Simulation summary

formula  symmetry  functional  Im ε_inter at ħω = 0.5 eV  Im ε_inter at ħω = 0.75 eV  Im ε_inter at ħω = 1 eV  Im ε_inter at ħω = 1.25 eV  Im ε_inter at ħω = 1.5 eV  Im ε_inter at ħω = 2 eV
La3Ir3Ga  Cmcm  DFT-r2SCAN  91  60  39  27  24  16